Task: estimate the r2SCAN+SOC result for Ta2WSe4Te2 in P3m1 (remark: doubtful: the cell's symmetry or starting geometry may have kept it from a lower structure).
Answer: electronic density of states near the Fermi level (within about 0.4 eV) 0.492 states/eV per atom

Q: What does hybrid DFT (HSE06) give for the Ba-Au-Ag-Ga compound Ba2Au4AgGa3 in P-4m2?
A: The electronic density of states near the Fermi level (within about 0.4 eV) is 0.433 states/eV per atom.

Q: What does hybrid DFT (HSE06) give for Ir substituting for Co in CoAlSi in F-43m (1 in 8)?
A: The electronic density of states near the Fermi level (within about 0.4 eV) is 0.463 states/eV per atom.

Task: estimate the DFT (PBEsol) result for Ba2Au5Ag5 in Pmmm.
Answer: electronic density of states near the Fermi level (within about 0.4 eV) 0.379 states/eV per atom, arithmetic mean of the Voigt and Reuss shear moduli 24.50 GPa, VRH Young's modulus 67.12 GPa and polycrystalline Poisson's ratio ν (Hill average) 0.370

Q: What does optB88-vdW give for a neutral Ag vacancy in magnesium lanthanum silver silicide MgLaAgSi2 in I-4m2 (periodic cell with 25 atoms)?
A: The electronic density of states near the Fermi level (within about 0.4 eV) is 0.403 states/eV per atom.

Q: What does r2SCAN+rVV10 give for a Cl-for-S substitution in 2H-TaS2 (1 out of 16) (remark: doubtful: the cells may differ in a second way, such as a distortion that only some of them made, so their differences needn't come from the stated change)?
A: The electronic density of states near the Fermi level (within about 0.4 eV) is 0.469 states/eV per atom.

Q: What does DFT (LDA) give for an As-for-Bi substitution (next to 8 Bi and 4 Ca) in Ca-La-Bi compound CaLaBi6 in P4/mmm (1 out of 24)?
A: The electronic density of states near the Fermi level (within about 0.4 eV) is 0.565 states/eV per atom.

Q: What does DFT (LDA) give for the Ti-Co-Ga compound Ti3Co2Ga3 in P31m?
A: The electronic density of states near the Fermi level (within about 0.4 eV) is 0.603 states/eV per atom.

Q: What does OFR2 give for a neutral Mg vacancy (next to 4 Ag and 10 Mg) in Mg-Ag-Ga compound Mg6Ag2Ga in P-3m1 (periodic cell with 36 atoms)?
A: The electronic density of states near the Fermi level (within about 0.4 eV) is 0.322 states/eV per atom.

Task: estimate the HSE03 result for the vanadium niobium tantalum carbide VNb2TaC4 in P4/mmm (remark: doubtful: the cells may differ in a second way, such as a distortion that only some of them made, so their differences needn't come from the stated change).
Answer: electronic density of states near the Fermi level (within about 0.4 eV) 0.388 states/eV per atom

Task: estimate the r2SCAN+rVV10+SOC result for Au substituting for Pd (site 1 of 3) in Pd4Ni2Ge2Si in Amm2 (1 in 16).
Answer: electronic density of states near the Fermi level (within about 0.4 eV) 0.235 states/eV per atom

Task: estimate the rVV10 result for tetragonal NbRu.
Answer: electronic density of states near the Fermi level (within about 0.4 eV) 1.143 states/eV per atom

Q: What does hybrid DFT (HSE06) give for a neutral O vacancy in CaCu7O12 in Im-3 (40-atom cell)?
A: The electronic density of states near the Fermi level (within about 0.4 eV) is 0.252 states/eV per atom.

Task: estimate the WC result for rutile VO2.
Answer: electronic density of states near the Fermi level (within about 0.4 eV) 0.558 states/eV per atom, spin polarization near E_F 75.91 % and largest local spin magnetic moment μ_spin 0.905 μ_B

Q: What does DFT (PBEsol) give for Ge4C in R-3m?
A: The electronic density of states near the Fermi level (within about 0.4 eV) is 0.145 states/eV per atom.

Task: estimate the OFR2 result for neutral Au on the Cr site in Cr-Au compound CrAu2 in I4/mmm (periodic cell with 24 atoms).
Answer: electronic density of states near the Fermi level (within about 0.4 eV) 0.582 states/eV per atom, spin polarization near E_F 13.42 %, total spin moment per cell 3.981 μ_B and largest local spin magnetic moment μ_spin 3.645 μ_B

Q: What does DFT (r2SCAN) give for a Pt-for-Pd substitution in Pd-Au-Al compound PdAu4Al in Amm2 (1 out of 6)?
A: The electronic density of states near the Fermi level (within about 0.4 eV) is 0.317 states/eV per atom.

Q: What does hybrid DFT (HSE06) give for neutral As on the Mn site in ZnMnAsO in P4/nmm (periodic cell with 32 atoms)?
A: The electronic density of states near the Fermi level (within about 0.4 eV) is 0.200 states/eV per atom, the spin polarization near E_F is 24.77 %, the total spin moment per cell is 5.972 μ_B and the largest local spin magnetic moment μ_spin is 4.268 μ_B.

Q: What does MS0 give for the barium lithium copper arsenide BaLiCuAs2 in P4/nmm?
A: The electronic density of states near the Fermi level (within about 0.4 eV) is 0.373 states/eV per atom.

Task: estimate the r2SCAN+SOC result for the La-Ti-Ni compound LaTi7Ni4 in Cm (dopants on nearby sites).
Answer: electronic density of states near the Fermi level (within about 0.4 eV) 1.160 states/eV per atom

Q: What does DFT (PBEsol) give for an As-for-Pd substitution (11-fold site) in palladium germanide Pd2Ge in P31m (1 out of 18)?
A: The electronic density of states near the Fermi level (within about 0.4 eV) is 0.236 states/eV per atom.

Q: What does r2SCAN+D3(BJ)-ATM give for a Hg-for-Zn substitution in Zr-Zn-In compound Zr4Zn2In5 in P2/m (with 25% mercury)?
A: The electronic density of states near the Fermi level (within about 0.4 eV) is 0.425 states/eV per atom.

Q: What does DFT (PBEsol) give for neutral O in an interstitial position in Ba-Mg-Zn compound Ba2Mg3Zn in R-3m (periodic cell with 24 atoms)?
A: The electronic density of states near the Fermi level (within about 0.4 eV) is 0.806 states/eV per atom.

Q: What does r2SCAN+SOC give for an Au-for-Ag substitution in Ni-Ag-Cu-Sn compound Ni3AgCu2Sn2 in P-4m2 (1 out of 4)?
A: The electronic density of states near the Fermi level (within about 0.4 eV) is 0.499 states/eV per atom.